With r2SCAN with HSE06 band edges, we obtain for N_S in Cu₃NbSe₂S₂ (space group Cmm2, no. 35) (at the chemical potential limit most favorable to the defect) (remark: further charges may be stable) a defect formation energy E^f for a mid-gap Fermi level of 2.46 eV.
With r2SCAN+rVV10, we obtain for the (111) surface of BaSr3S4 (space group P4/mmm) (ending in half a plane of BaS over SrS) an outward shift δz of outer Ba atoms with respect to mid-slab of 0.19 angstrom and an outward shift δz of outer S atoms with respect to mid-slab of 0.13 angstrom.